HSE06 gives tetragonal In2GaAs3 [No. 115] a calculated band gap of 0.50 eV.